(10-11) BaCu2 surface (P6/mmm) | r²SCAN | surface energy: 0.58 J m-2